DFT results

r2SCAN predicts that interstitial Mo in monoclinic HfO2 (P21/c) has a molybdenum Bader net charge at a total defect charge of -1 of 0.51 e and a molybdenum Bader net charge at a total defect charge of -2 of 0.28 e.